{"formula": "monoclinic HfO2", "case": "pair made of a Nb dopant on a Hf site and interstitial O, charge 0, spin 1/2, about C1 symmetry", "xc": "HSE06", "remark": "this charge is never the stable one", "total spin-up minus spin-down population of the Hf atoms [electrons]": -0.04, "total spin-up minus spin-down population of the Nb atoms [electrons]": 0.00, "total spin-up minus spin-down population of the O atoms [electrons]": 1.04}